Calculated properties

rhombohedral dipotassium magnesium dicarbonate (R-3m, rhombohedral) by r2SCAN => elastic constant (C11) 179 GPa, elastic constant (C12) 55.3 GPa, elastic constant (C13) 31.6 GPa, elastic constant (C33) 64.0 GPa, elastic constant (C44) 10.0 GPa, elastic constant (C14) 0.7 GPa
monoclinic In3Mg7 (C2/m, monoclinic) by r2SCAN => elastic constant (C44) 21.7 GPa, elastic constant (C55) 22.0 GPa, elastic constant (C66) 21.3 GPa, elastic constant (C15) -1.8 GPa, elastic constant (C25) 3.1 GPa, elastic constant (C35) -0.3 GPa
trigonal GaCo3Ti2 (P-3m1, trigonal) by r2SCAN => elastic constant (C11) 326 GPa, elastic constant (C12) 110 GPa, elastic constant (C13) 101 GPa, elastic constant (C33) 331 GPa, elastic constant (C44) 91.9 GPa, elastic constant (C14) 16.4 GPa
tetragonal La4CaN4 (I4/m, tetragonal) by r2SCAN => elastic constant (C11) 135 GPa, elastic constant (C12) 41.4 GPa, elastic constant (C13) 57.4 GPa, elastic constant (C33) 158 GPa, elastic constant (C44) 51.5 GPa, elastic constant (C66) 54.3 GPa
trigonal Rh3HfY2 (P-3m1, trigonal) by r2SCAN => elastic constant (C11) 192 GPa, elastic constant (C12) 121 GPa, elastic constant (C13) 108 GPa, elastic constant (C33) 171 GPa, elastic constant (C44) 30.9 GPa, elastic constant (C14) 11.4 GPa
monoclinic Sc(ClO4)2(OH)·H2O (P21/c, monoclinic) by r²SCAN+rVV10 => elastic constant (C11) 20.0 GPa, elastic constant (C12) 10.4 GPa, elastic constant (C13) 19.6 GPa, elastic constant (C22) 50.2 GPa, elastic constant (C23) 22.2 GPa, elastic constant (C33) 49.6 GPa
orthorhombic Zn2Au2Ag3 (Immm, orthorhombic) by r2SCAN => elastic constant (C11) 128 GPa, elastic constant (C12) 90.9 GPa, elastic constant (C13) 81.5 GPa, elastic constant (C22) 152 GPa, elastic constant (C23) 118 GPa, elastic constant (C33) 164 GPa
Pd8AgBi2 (Immm) by r2SCAN => elastic constant (C11) 166 GPa, elastic constant (C12) 123 GPa, elastic constant (C13) 120 GPa, elastic constant (C22) 166 GPa, elastic constant (C23) 127 GPa, elastic constant (C33) 166 GPa
monoclinic Zr2MgAg2F14 (C2/m, monoclinic) by r2SCAN => elastic constant (C44) 24.7 GPa, elastic constant (C55) 59.7 GPa, elastic constant (C66) 18.5 GPa, elastic constant (C15) -63.4 GPa, elastic constant (C25) 10.2 GPa, elastic constant (C35) 8.1 GPa
orthorhombic Zr4O (Cmce, orthorhombic) by r2SCAN => elastic constant (C44) 63.1 GPa, elastic constant (C55) 70.4 GPa, elastic constant (C66) 32.5 GPa
triclinic C10H8CoN6O4S2 (P-1, triclinic) by r²SCAN+rVV10 => elastic constant (C45) -0.3 GPa, elastic constant (C46) 3.0 GPa, elastic constant (C56) 0.4 GPa
monoclinic Cu3GeSeS3 (Cm, monoclinic) by r2SCAN => elastic constant (C44) 45.0 GPa, elastic constant (C55) 45.4 GPa, elastic constant (C66) 18.5 GPa, elastic constant (C15) -0.5 GPa, elastic constant (C25) 0.0 GPa, elastic constant (C35) -0.8 GPa
monoclinic Ga4Co2Y3 (C2/m, monoclinic) by r2SCAN => elastic constant (C46) -0.3 GPa
monoclinic tellurium pentoxide (P21, monoclinic) by r2SCAN => elastic constant (C11) 190 GPa, elastic constant (C12) 68.0 GPa, elastic constant (C13) 4.5 GPa, elastic constant (C22) 135 GPa, elastic constant (C23) 6.0 GPa, elastic constant (C33) 79.7 GPa
tetragonal ordered SrIn0.5Ga0.5 (P4/mmm, tetragonal) by r2SCAN => elastic constant (C11) 49.9 GPa, elastic constant (C12) 15.0 GPa, elastic constant (C13) 16.9 GPa, elastic constant (C33) 51.5 GPa, elastic constant (C44) 30.2 GPa, elastic constant (C66) 30.2 GPa
titanite-type MnSi2O5 by r²SCAN+U => elastic constant (C46) 49.9 GPa
orthorhombic AlSc2Ge2 (Immm, orthorhombic) by r2SCAN => elastic constant (C11) 187 GPa, elastic constant (C12) 67.1 GPa, elastic constant (C13) 49.3 GPa, elastic constant (C22) 150 GPa, elastic constant (C23) 47.3 GPa, elastic constant (C33) 192 GPa
PSeS3 (P21/c) by r²SCAN+rVV10 => elastic constant (C46) -4.3 GPa
orthorhombic InEu2 (Pnma, orthorhombic) by r2SCAN => elastic constant (C44) 18.5 GPa, elastic constant (C55) 9.1 GPa, elastic constant (C66) 12.0 GPa
cubic AlWVTi (F-43m, cubic) by r2SCAN => elastic constant (C11) 242 GPa, elastic constant (C12) 131 GPa, elastic constant (C44) 107 GPa
monoclinic Cr3MgO9 (Cc, monoclinic) by r²SCAN+U => elastic constant (C11) 47.1 GPa, elastic constant (C12) 14.7 GPa, elastic constant (C13) 5.5 GPa, elastic constant (C22) 58.4 GPa, elastic constant (C23) 15.7 GPa, elastic constant (C33) 41.8 GPa
BaP (Pbca) by r²SCAN+rVV10 => elastic constant (C44) 7.0 GPa, elastic constant (C55) 21.5 GPa, elastic constant (C66) 17.2 GPa
orthorhombic Ni2Mo (Cmcm, orthorhombic) by r2SCAN => elastic constant (C11) 426 GPa, elastic constant (C12) 193 GPa, elastic constant (C13) 173 GPa, elastic constant (C22) 413 GPa, elastic constant (C23) 159 GPa, elastic constant (C33) 432 GPa
monoclinic Al5V4 (C2/m, monoclinic) by r2SCAN => elastic constant (C46) 13.2 GPa
trigonal V2AlF9 (P-3m1, trigonal) by r²SCAN+U => elastic constant (C11) 195 GPa, elastic constant (C12) 65.5 GPa, elastic constant (C13) 99.8 GPa, elastic constant (C33) 163 GPa, elastic constant (C44) 97.5 GPa, elastic constant (C14) -46.8 GPa
La6Cu2Sn7 (C2/m) by r2SCAN => elastic constant (C44) 53.7 GPa, elastic constant (C55) 40.3 GPa, elastic constant (C66) 35.7 GPa, elastic constant (C15) 12.2 GPa, elastic constant (C25) -7.1 GPa, elastic constant (C35) -0.3 GPa
triclinic Co4Na10O9 (P-1, triclinic) by r²SCAN+U => elastic constant (C44) 24.0 GPa, elastic constant (C55) 26.3 GPa, elastic constant (C66) 23.1 GPa, elastic constant (C14) -1.6 GPa, elastic constant (C15) -3.3 GPa, elastic constant (C16) 2.5 GPa
tetragonal BiAg5F8 (I-4m2, tetragonal) by r2SCAN => elastic constant (C11) 93.4 GPa, elastic constant (C12) 68.8 GPa, elastic constant (C13) 70.9 GPa, elastic constant (C33) 125 GPa, elastic constant (C44) 4.8 GPa, elastic constant (C66) 9.5 GPa
monoclinic C3H4N6O (P21/c, monoclinic) by r²SCAN+rVV10 => elastic constant (C44) 12.8 GPa, elastic constant (C55) 4.1 GPa, elastic constant (C66) 7.6 GPa, elastic constant (C15) 0.9 GPa, elastic constant (C25) -2.1 GPa, elastic constant (C35) -2.1 GPa
monoclinic C6H14O9 (C2/c, monoclinic) by r²SCAN+rVV10 => elastic constant (C46) 3.9 GPa
orthorhombic Co2CrB4 (Immm, orthorhombic) by r2SCAN => elastic constant (C11) 459 GPa, elastic constant (C12) 173 GPa, elastic constant (C13) 184 GPa, elastic constant (C22) 542 GPa, elastic constant (C23) 182 GPa, elastic constant (C33) 615 GPa
orthorhombic VAgCs2S4 (Fddd, orthorhombic) by r²SCAN+rVV10 => elastic constant (C44) 2.6 GPa, elastic constant (C55) 2.8 GPa, elastic constant (C66) 13.5 GPa